First-principles data

| compound | case | method | remark | result |
|---|---|---|---|---|
| α-cristobalite SiO2(101) with 4.9 single silanols per nm² | reaction Zn-O-H* + ZrCl4 → Zn-O-ZrCl3* + HCl (next cycle's ligand exchange; following O-H* + ZnMe2 → O-ZnMe* + CH4 and then O-ZnMe* + H2O → O-Zn(OH)* + CH4; the grafted Zn is bonded to one O and one OH of the surface), 1.63 nm² cell | RPBE//r2SCAN+rVV10 | not checked against measurements | energy of adsorption of the unreacted species (exothermic taken as negative) -0.49 eV; overall reaction energy ΔE (isolated reactants → isolated products) 0.00 eV; overall reaction energy at the most favourable site found (isolated reactants → isolated products) 0.31 eV; pre-desorption reaction energy E_rxn (vs. separated reactants) 0.06 eV; desorption energy E_des of the gaseous product -0.06 eV |
| otherwise H-covered Ge(110) | reaction B(CH3)3(g) → B(CH3)2* + CH3* (dissociative adsorption) at two bonded surface atoms (bare Ge and bare Ge), 1.36 nm² cell | HSE06-D3(BJ)//r2SCAN+rVV10 with a ωB97M-V cluster correction | not checked against measurements | precursor-state adsorption energy before reaction (negative = bound) -0.44 eV; E_rxn (product vs. separated reactants) -1.28 eV |
| diamond(100)-2×1 with two H per surface dimer, one on each atom | etch step (*C)2(*CH)CH + H(g) → (*C)(*CH)CH2 + *C• (H• breaking the C-C back bond), surface unit cell of 1.01 nm² | RPBE//r2SCAN+rVV10 | not checked against measurements | adsorption energy of the unreacted molecule (negative = exothermic) 0.08 eV; product energy with respect to the separated reactants 0.82 eV |
| amorphous Si₃N₄ with 4.3 × 10¹⁴ F/cm² and 4.3 × 10¹⁴ NH/cm² | etch step (*N)3SiF + H(g) → (*N)2SiF• + *NH (H• breaking the Si-N back bond, from the N side), initial-state d(Si–F) = 1.58 Å, d(Si–N) = 1.73, 1.77, 1.80 Å, broken bond 1.73 Å, 1.16 nm² surface cell | rev-vdW-DF2//r2SCAN+rVV10 | not checked against measurements; one patch of a glass that a learned potential made; one site of one small amorphous model; the surface is metastable, as it has a lower form | adsorption energy of the pre-reaction complex (negative if exothermic) -0.28 eV; energy of reaction from isolated reactants to product at the most favorable site sampled -1.09 eV |
| Si(100) (2×1) surface with two H per dimer, one on each dimer atom | reaction Si-H* + Ni(iPr-amd)2 → Si-Ni(iPr-amd)* + HiPr-amd (ligand exchange on a hydrogen-ended surface; iPr-amd = N,N'-diisopropylacetamidinato), surface cell area 1.18 nm² | r2SCAN+rVV10 | not checked against measurements | precursor-state adsorption energy before reaction (negative = bound) -1.07 eV; reaction energy ΔE, separated reactants → separated products -0.43 eV; reaction energy from separated reactants to separated products, best site found -0.54 eV; pre-desorption reaction energy, from separated reactants to adsorbed products -1.30 eV; E_des of the gaseous product 0.88 eV |
| Si0.5Ge0.5(100), with OH on each dimer's Si and H on its Ge, on alternate sides of the row | etch step (*GeH)(*Si)2Si(OH) + H2O(g) → (*GeH)(*Si)Si(OH)2 + *SiH (H2O breaking the Si-Si back bond), at a site where one Si atom starts bonded to O at 1.66, Si at 2.35, Si at 2.37, Ge at 2.47 Å, 1.22 nm² cell | ωB97M-V//r2SCAN+rVV10 | not checked against measurements; one random arrangement of the alloy | adsorption energy of the unreacted molecule (negative = exothermic) -0.62 eV; product energy with respect to the separated reactants -0.66 eV; energy of reaction at the most stable site found, referenced to the separated reactants -0.71 eV |
| GaF₃(011̄2) (6-fold coordinated site) | ligand transfer F* + SiHCl(CH3)2 → Cl* + SiHF(CH3)2, which hands Cl to a top Ga atom (originally bonded to 6 F), surface unit cell of 2.01 nm² | rev-vdW-DF2//r2SCAN+rVV10 | not checked against measurements | adsorption energy of the unreacted molecule (negative = exothermic) -1.03 eV; overall reaction energy, separated reactants to separated products -0.60 eV; energy of the adsorbed product state with respect to the separated reactants -1.68 eV; desorption energy (E_des) of the gas-phase product 1.08 eV |
| ZrO₂(001) (monoclinic phase, bare surface) | etch step CH3Cl(g) → CH3 (on 1 O) + Cl (on 2 Zr) (CH3Cl breaking its C-Cl bond), surface unit cell of 1.07 nm² | r2SCAN+rVV10 | not checked against measurements; the surface is metastable, as it has a lower form | adsorption energy of the unreacted molecule (negative = exothermic) -0.88 eV; product energy with respect to the separated reactants -2.01 eV |
| α-AlF3(01-12) at its fivefold site | ligand transfer F* + HCl → Cl* + HF, which hands Cl to a top Al atom (originally bonded to 5 F), 1.92 nm² cell | rev-vdW-DF2//r2SCAN+rVV10 | not checked against measurements | adsorption energy of the unreacted molecule (negative = exothermic) -0.94 eV |